First-principles data

When Mn₄PdNi [Amm2] is calculated with BLYP, the theoretical band gap Eg is 0.00 eV. We ran HSE06 on In2GeF6 [C2/m] and found that its theoretical band gap Eg is 3.14 eV. We ran HSE06 on TiAu₄ [Pnma] ((001) biaxial strain, ε∥ = +1.5%, ε⊥ = 0) and found that its theoretical band gap Eg is 0.00 eV. We ran LDA on Au₄NiCd [P4/mmm] and found that its theoretical band gap Eg is 0.00 eV.